Calculated properties

According to ωB97M-V/SMD//B3LYP-D4, the aqueous-phase reaction of OH⁻ with GeH(GeH$_{3}$)$_{2}$-GeH$_{3}$ (Ge cluster model) that breaks the Ge-Ge bond (reactants plus 3 explicit H2O, etchant conc. 1 M, direct non-adduct route) (remark: this method missed its lab check; ωB97M-V's barriers for Ge and SiGe are far above those from measured etch rates) has a Gibbs energy barrier at 25 °C (largest rise from the reactants or any minimum reached first) of 115.6 kJ/mol, a log10 of the Eyring rate per bond in s⁻¹ (25 °C, 1 mol/L of etchant) of -7.5 and a log10 of the second-order Eyring rate constant per bond in L mol⁻¹ s⁻¹ (25 °C, dilute limit) of -7.5.
At the ωB97M-V/C-PCM//B3LYP-D4 level, Ge-H bond cleavage in Ge(SiH$_{3}$)(OH)$_{2}$-H (a cluster model of SiGe) by F⁻ in aqueous solution (3 additional explicit H₂O, etchant at 1 mol L⁻¹, associative reaction path) (remark: this method missed its lab check; ωB97M-V's barriers for Ge and SiGe are far above those from measured etch rates) shows a Gibbs energy barrier at 25 °C (largest rise from the reactants or any minimum reached first) of 123.7 kJ/mol and a log10 of the Eyring rate per bond in s⁻¹ (25 °C, 1 mol/L of etchant) of -8.9.
At the LC-ωPBE-D3(BJ)/SMD//B3LYP-D4 level, Si–O bond cleavage in Si(OH)$_{3}$-OSiH$_{3}$ (a cluster model of SiO$_{2}$) by H$_{3}$PO$_{4}$ together with H$_{3}$O⁺ in aqueous solution (3 additional explicit water molecules, 1 M preassociated etchant, alternative associative pathway, not the lowest path found) (remark: this method missed its lab check) shows a Gibbs energy barrier at 25 °C (largest rise from the reactants or any minimum reached first) of 71.0 kJ/mol.
At the r2SCAN-D4/SMD//B3LYP-D4 level, the aqueous cleavage of the B-O bond of B(OH)2-OSi(OH)3 (a cluster model of borosilicate glass) by HF with HCl (1 M pre-complexed etchant, +3 explicit H2O, associative route) (remark: this method missed its lab check) shows a Gibbs energy barrier at 25 °C (largest rise from the reactants or any minimum reached first) of 33.3 kJ/mol and a log10 of the Eyring rate per bond in s⁻¹ (25 °C, 1 mol/L of preassociated etchant) of 7.0.
According to PBE0-D3(BJ)/SMD//B3LYP-D4, the aqueous cleavage of the Si-O bond of Si(OH)2-O in the ring Si(OH)2O(Si(OH)2O) (a cluster model of strained SiO2) by HF with H3O⁺ (1 M pre-complexed etchant, +3 explicit H2O, associative route) (remark: this method missed its lab check) has a Gibbs energy barrier at 25 °C (largest rise from the reactants or any minimum reached first) of 33.0 kJ/mol and a log10 of the Eyring rate per bond in s⁻¹ (25 °C, 1 mol/L of preassociated etchant) of 7.0.
According to LC-ωPBE-D3(BJ)/SMD//B3LYP-D4, OH⁻-mediated Ge–Te bond scission in the GeTe model cluster GeH$_{2}$(OH)-TeGeH$_{3}$ in water (1 M etchant, 3 more waters treated explicitly, associative channel, distinct from the lowest-lying path found) (remark: this method missed its lab check) has a Gibbs energy barrier at 25 °C (largest rise from the reactants or any minimum reached first) of 57.6 kJ/mol.
According to PBE0-D3(BJ)/SMD//B3LYP-D4, Si nitride Si-N bond cleavage by H$_{3}$PO$_{4}$ + H$_{3}$O⁺ (Si(OH)$_{3}$-NHSiH$_{3}$ cluster, water as solvent) (1 M pre-complexed etchant, +3 explicit H2O, associative route) (remark: this method missed its lab check; ωB97M-V's Si-N barriers are far below those from measured etch rates) has a Gibbs energy barrier at 25 °C (largest rise from the reactants or any minimum reached first) of 29.9 kJ/mol and a log10 of the Eyring rate per bond in s⁻¹ (25 °C, 1 mol/L of preassociated etchant) of 7.6.
According to PBE0-D3(BJ)/SMD//B3LYP-D4, F⁻-induced Si–O bond scission in the SiO$_{2}$ model cluster Si(OH)F$_{2}$-OSiH$_{3}$ in water (3 additional explicit H₂O, etchant at 1 mol L⁻¹, associative reaction path) (remark: this method missed its lab check) has a Gibbs energy barrier at 25 °C (largest rise from the reactants or any minimum reached first) of 67.2 kJ/mol and a log10 of the Eyring rate per bond in s⁻¹ (25 °C, 1 mol/L of etchant) of 1.0.
At the r2SCAN-D4/SMD//B3LYP-D4 level, Si–N bond cleavage by H2O in the hydrogen-rich nitride or polysilazane cluster model SiH$_{3}$-NHSiH$_{3}$ in aqueous solution (associative mechanism, in pure water, 3 extra water molecules treated explicitly) (remark: this method missed its lab check; ωB97M-V's Si-N barriers are far below those from measured etch rates) shows a Gibbs energy barrier at 25 °C (largest rise from the reactants or any minimum reached first) of 86.5 kJ/mol and a log10 of the Eyring rate per bond in s⁻¹ (25 °C, in pure water) of -2.4.
According to PBE0-D3(BJ)/SMD//B3LYP-D4, the aqueous-phase reaction SiH$_{2}$(OH)-Si(SiH$_{3}$)$_{2}$GeH$_{3}$ + H2O (Si–Si cleavage, SiGe cluster model) (neat H₂O, direct path not via an adduct, 3 added explicit H₂O) (remark: this method missed its lab check) has a Gibbs energy barrier at 25 °C (largest rise from the reactants or any minimum reached first) of 72.0 kJ/mol and a log10 of the Eyring rate per bond in s⁻¹ (25 °C, in pure water) of 0.2.
According to ωB97M-V/C-PCM//B3LYP-D4, the aqueous cleavage of the Si-O bond of Si(OSi(OH)3)F2-OSi(OH)3 (a cluster model of SiO2) by F⁻ (3 additional explicit H₂O, etchant at 1 mol L⁻¹, associative reaction path) (remark: this method missed its lab check) has a Gibbs energy barrier at 25 °C (largest rise from the reactants or any minimum reached first) of 56.5 kJ/mol and a log10 of the Eyring rate per bond in s⁻¹ (25 °C, 1 mol/L of etchant) of 2.9.
According to PBE0-D3(BJ)/SMD//B3LYP-D4, B–O bond cleavage in B(OH)$_{2}$-OB(OH)$_{2}$ (a cluster model of B$_{2}$O$_{3}$) by HF in aqueous solution (3 additional explicit H₂O, etchant at 1 mol L⁻¹, associative reaction path) (remark: this method missed its lab check) has a Gibbs energy barrier at 25 °C (largest rise from the reactants or any minimum reached first) of 50.3 kJ/mol and a log10 of the Eyring rate per bond in s⁻¹ (25 °C, 1 mol/L of etchant) of 4.0.
At the LC-ωPBE-D3(BJ)/SMD//B3LYP-D4 level, Si–Si bond rupture in aqueous medium with OH⁻ as the etching species (silicon represented by the cluster SiH$_{2}$(OH)–SiH$_{2}$OH) (3 additional explicit H₂O, etchant at 1 mol L⁻¹, associative reaction path) (remark: this method missed its lab check) shows a Gibbs energy barrier at 25 °C (largest rise from the reactants or any minimum reached first) of 61.1 kJ/mol and a log10 of the Eyring rate per bond in s⁻¹ (25 °C, 1 mol/L of etchant) of 2.1.
At the DLPNO-CCSD(T)/CBS//B3LYP-D4 plus ωB97M-V/SMD solvation level, the H$_{3}$PO$_{4}$-aided aqueous reaction of water with the SiO$_{2}$ model cluster Si(OH)$_{2}$F-OSiH$_{3}$ that breaks the Si–O bond (3 additional explicit H₂O, etchant at 1 mol L⁻¹, associative reaction path) (remark: this method missed its lab check) shows a Gibbs energy barrier at 25 °C (largest rise from the reactants or any minimum reached first) of 69.6 kJ/mol and a log10 of the Eyring rate per bond in s⁻¹ (25 °C, 1 mol/L of etchant) of 0.6.
According to ωB97M-V/C-PCM//B3LYP-D4, Ge–Si bond cleavage in GeH(SiH$_{3}$)F-SiH$_{3}$ (a cluster model of SiGe) by HF in aqueous solution (microsolvated by 3 extra waters, 1 mol/L etchant, direct reaction without forming an adduct, not the most favorable path found) (remark: this method missed its lab check; ωB97M-V's barriers for Ge and SiGe are far above those from measured etch rates) has a Gibbs energy barrier at 25 °C (largest rise from the reactants or any minimum reached first) of 170.8 kJ/mol.
According to ωB97M-V/SMD//B3LYP-D4, hydrolytic Si–N scission mediated by aqueous HF in a Si(NHSiH$_{3}$)$_{3}$-NH$_{2}$ cluster representing silicon nitride (3 additional explicit H₂O, etchant at 1 mol L⁻¹, associative reaction path) (remark: this method missed its lab check; ωB97M-V's Si-N barriers are far below those from measured etch rates) has a Gibbs energy barrier at 25 °C (largest rise from the reactants or any minimum reached first, even off the path) of 81.8 kJ/mol, a log10 of the Eyring rate per bond in s⁻¹ (25 °C, 1 mol/L of etchant) of -1.5 and a log10 of the second-order Eyring rate constant per bond in L mol⁻¹ s⁻¹ (25 °C, dilute limit) of 6.0.
According to ωB97M-V/SMD//B3LYP-D4, the aqueous cleavage of the Si-O bond of Si(OH)3-OSi(OH)3 (a cluster model of SiO2) by HF with HCl (3 further explicit waters, etchant at 1 mol/L, its parts already together, an alternative to the lowest path found, associative path) (remark: this method missed its lab check) has a Gibbs energy barrier at 25 °C (largest rise from the reactants or any minimum reached first) of 55.2 kJ/mol.
According to ωB97M-V/SMD//B3LYP-D4, the aqueous cleavage of the Si-O bond of Si-OH at a corner of the cube Si8O12, whose other corners bear H (a cluster model of SiO2) by HF (3 additional explicit H₂O, etchant at 1 mol L⁻¹, associative reaction path) (remark: this method missed its lab check) has a Gibbs energy barrier at 25 °C (largest rise from the reactants or any minimum reached first) of 45.0 kJ/mol, a log10 of the Eyring rate per bond in s⁻¹ (25 °C, 1 mol/L of etchant) of 4.9 and a log10 of the second-order Eyring rate constant per bond in L mol⁻¹ s⁻¹ (25 °C, dilute limit) of 4.9.
According to LC-ωPBE-D3(BJ)/SMD//B3LYP-D4, the aqueous cleavage of the Sn-O bond of Sn(OH)2F-OSn(OH)3 (a cluster model of SnO2) by HF with H3O⁺ (3 further explicit waters, etchant at 1 mol/L, its parts already together, an alternative to the lowest path found, a path on which the metal first binds the new group) (remark: this method missed its lab check; the vibrations don't confirm a saddle; the metal has fewer neighbors than in many solids, so may react far more easily than its film; the metal may hold too few waters; ωB97M-V's barriers on metals are below measured ones; forms with a further bridge, which can be much lower, were left out) has a Gibbs energy barrier at 25 °C (largest rise from the reactants or any minimum reached first) of 69.5 kJ/mol.
At the PBE0-D3(BJ)/SMD//B3LYP-D4 level, splitting of Si(OH)$_{2}$F–CH$_{3}$ (a cluster mimicking low-k organosilica) at the Si–C bond by HF under aqueous conditions (3 additional explicit H₂O, etchant at 1 mol L⁻¹, associative reaction path) (remark: this method missed its lab check) shows a Gibbs energy barrier at 25 °C (largest rise from the reactants or any minimum reached first) of 148.7 kJ/mol and a log10 of the Eyring rate per bond in s⁻¹ (25 °C, 1 mol/L of etchant) of -13.3.
At the r2SCAN-D4/SMD//B3LYP-D4 level, the aqueous cleavage of the Si-O bond of Si(CH3)(OH)2-OSiH3 (a cluster model of a low-k organosilicate) by HF with acetic acid (3 additional explicit water molecules, 1 M preassociated etchant, alternative associative pathway, not the lowest path found) (remark: this method missed its lab check) shows a Gibbs energy barrier at 25 °C (largest rise from the reactants or any minimum reached first) of 50.1 kJ/mol.
According to PBE0-D3(BJ)/SMD//B3LYP-D4, Si-O hydrolysis aided by H2NCH2CH2NH2 (aqueous, SiO$_{2}$ modeled as the cluster Si(OSiH$_{3}$)F$_{2}$-OSiH$_{3}$) (1 M etchant, 3 more waters treated explicitly, associative channel, distinct from the lowest-lying path found) (remark: this method missed its lab check) has a Gibbs energy barrier at 25 °C (largest rise from the reactants or any minimum reached first) of 42.5 kJ/mol.
At the ωB97M-V/SMD//B3LYP-D4 level, the aqueous cleavage of the Si-Si bond of SiH(OH)-Si on an edge of a ten-atom cage cut from silicon and capped with H, as on a (100) face (a cluster model of silicon) by OH⁻ (3 further explicit waters, etchant at 1 mol/L, associative path) (remark: this method missed its lab check) shows a Gibbs energy barrier at 25 °C (largest rise from the reactants or any minimum reached first) of 57.0 kJ/mol, a log10 of the Eyring rate per bond in s⁻¹ (25 °C, 1 mol/L of etchant) of 2.8 and a log10 of the second-order Eyring rate constant per bond in L mol⁻¹ s⁻¹ (25 °C, dilute limit) of 6.4.
According to r2SCAN-D4/SMD//B3LYP-D4, the aqueous oxidation of the Si-Si bond of Si(GeH3)2(OH)-SiH3 (a cluster model of SiGe) by peracetic acid (stepwise oxidation mechanism, 3 additional explicit waters, etchant concentration 1 mol/L) (remark: this method missed its lab check) has a Gibbs energy barrier at 25 °C (largest rise from the reactants or any minimum reached first) of 65.5 kJ/mol and a log10 of the Eyring rate per bond in s⁻¹ (25 °C, 1 mol/L of etchant) of 1.3.
According to ωB97M-V/SMD//B3LYP-D4, splitting of Si(CH$_{3}$)$_{2}$(OH)–OH (a cluster mimicking low-k organosilica) at the Si–O bond by HF under aqueous conditions (microsolvated by 3 extra waters, 1 mol/L etchant, direct reaction without forming an adduct, not the most favorable path found) (remark: this method missed its lab check) has a Gibbs energy barrier at 25 °C (largest rise from the reactants or any minimum reached first) of 97.7 kJ/mol.
At the PBE0-D3(BJ)/SMD//B3LYP-D4 level, the aqueous cleavage of the Zr-N bond of Zr(OH)3-NH2 (a cluster model of the oxidised surface of a nitride of Zr) by HF (3 further explicit waters, etchant at 1 mol/L, a path on which the metal first binds the new group) (remark: this method missed its lab check; the metal has fewer neighbors than in many solids, so may react far more easily than its film; the metal may hold too few waters; ωB97M-V's barriers on metals are below measured ones) shows a Gibbs energy barrier at 25 °C (largest rise from the reactants or any minimum reached first) of 44.8 kJ/mol and a log10 of the Eyring rate per bond in s⁻¹ (25 °C, 1 mol/L of etchant) of 4.9.
At the ωB97M-V/C-PCM//B3LYP-D4 level, the aqueous cleavage of the Si-Si bond of Si(SiH3)2(OH)-SiH3 (a cluster model of silicon) by water (helped by HF) (3 further explicit waters, etchant at 1 mol/L, associative path) (remark: this method missed its lab check) shows a Gibbs energy barrier at 25 °C (largest rise from the reactants or any minimum reached first) of 140.1 kJ/mol and a log10 of the Eyring rate per bond in s⁻¹ (25 °C, 1 mol/L of etchant) of -11.7.
At the r2SCAN-D4/SMD//B3LYP-D4 level, the aqueous-phase reaction in which H$_{2}$O$_{2}$ oxidizes the Si-H bond of a SiH(GeH$_{3}$)$_{2}$-H cluster used to model SiGe (1 M etchant plus 3 more explicit water molecules, one-step oxidation channel, not the lowest channel identified) (remark: this method missed its lab check; a closed shell was kept, though an open one is lower) shows a Gibbs energy barrier at 25 °C (largest rise from the reactants or any minimum reached first) of 102.8 kJ/mol.
According to ωB97M-V/C-PCM//B3LYP-D4, the aqueous cleavage of the Si-O bond of Si(NH2)2(OH)-OSiH3 (a cluster model of silicon oxynitride) by HF2⁻ (3 further explicit waters, etchant at 1 mol/L, an alternative to the lowest path found, associative path) (remark: this method missed its lab check) has a Gibbs energy barrier at 25 °C (largest rise from the reactants or any minimum reached first) of 72.6 kJ/mol.
At the PBE0-D3(BJ)/SMD//B3LYP-D4 level, neutral Si–N hydrolysis of Si(OH)$_{3}$-NHSiH$_{3}$ (Si3N4 cluster model) in water (associative mechanism, in pure water, 3 extra water molecules treated explicitly) (remark: this method missed its lab check; ωB97M-V's Si-N barriers are far below those from measured etch rates) shows a Gibbs energy barrier at 25 °C (largest rise from the reactants or any minimum reached first) of 83.7 kJ/mol and a log10 of the Eyring rate per bond in s⁻¹ (25 °C, in pure water) of -1.9.
According to PBE0-D3(BJ)/SMD//B3LYP-D4, the aqueous cleavage of the Si-Si bond of SiH(OH)-SiH2 in the ring SiH(OH)(SiH2)4 (a cluster model of amorphous silicon) by OH⁻ (reactants plus 3 explicit H2O, etchant conc. 1 M, direct non-adduct route) (remark: this method missed its lab check; a lower path may exist) has a Gibbs energy barrier at 25 °C (largest rise from the reactants or any minimum reached first) of 78.0 kJ/mol and a log10 of the Eyring rate per bond in s⁻¹ (25 °C, 1 mol/L of etchant) of -0.9.
At the r2SCAN-D4/SMD//B3LYP-D4 level, the attack of aqueous HF on Si(GeH$_{3}$)$_{2}$(SiH$_{3}$)–H (molecular model of SiGe) with Si–H bond rupture (3 additional explicit H₂O, etchant at 1 mol L⁻¹, associative reaction path) (remark: this method missed its lab check) shows a Gibbs energy barrier at 25 °C (largest rise from the reactants or any minimum reached first) of 80.8 kJ/mol and a log10 of the Eyring rate per bond in s⁻¹ (25 °C, 1 mol/L of etchant) of -1.4.